Simulation summary

[r²SCAN with HSE06 band edges] WB on diamond(111) (remark: this method failed its lab check): electron Schottky barrier = 4.68 eV, hole Schottky barrier = 0.61 eV
[r²SCAN with HSE06 band edges] ZrIr3 on InAlAs2(001) (remark: this method failed its lab check): electron Schottky barrier = 0.69 eV, hole Schottky barrier = 0.67 eV
[r²SCAN+rVV10 with HSE06 band edges] rutile-type RuO2(100)/tetragonal Ba2ZnN2(001) interface (remark: this method failed a lab check: a barrier's change between two metals on one substrate): electron Schottky barrier = 0.96 eV, hole Schottky barrier = 0.22 eV
[r²SCAN+rVV10 with HSE06 band edges] CoAl(110)/rock salt-type NaCl(001) stack: electron Schottky barrier = 2.97 eV